Simulation summary

Formula & Symmetry & System & Functional & Result \\
\hline
NpLi$_4$O$_5$ & I4/m & - & r2SCAN+U & total magnetic moment per atom 0.00 μB per atom \\
GaZr$_3$N & Cmcm & neutral $\mathrm{V_{N}}$ & DFT (r2SCAN) & change in total cell magnetization due to one vacancy 0.00 μ_B \\
Ba$_{16}$SbP$_7$O$_{24}$N$_8$ & Cm & - & r2SCANh & computed electronic band gap E$_g$ with SOC included 4.16 eV; density ρ 5.49 g/cm³; decomposition energy ΔE$_d$ (compound minus competing phases) 40 meV atom⁻¹ \\
Cu$_2$MgCa$_2$ & P4/mbm & - & r2SCAN+rVV10 & total magnetic moment per atom 0.00 μB per atom \\
Sn$_3$Ti$_{12}$SiO$_{32}$ & C2 & (10$\bar{1}$) surface plane & DFT (r2SCAN) & surface formation energy 1.61 J/m² \\
TcTiHf & Imma & - & DFT (r2SCAN) & density ρ 10.30 g/cm³; decomposition energy ΔE$_d$ (compound minus competing phases) 45 meV atom⁻¹; cohesive energy E$_c$ 6.15 eV per atom; D(E$_F$) 0.97 per eV per atom \\
perovskite GaGdO$_3$ & - & (001) surface plane & DFT (r2SCAN) & surface formation energy 1.49 J/m² \\
InMg$_2$AgS$_4$ & Cmmm & - & hybrid DFT (HSE06) & computed smallest direct gap 0.73 eV; computed electronic band gap E$_g$ with SOC included 0.73 eV \\